DFT results

AM05 gives KBaBi [P-62m] a bulk modulus of 22 GPa.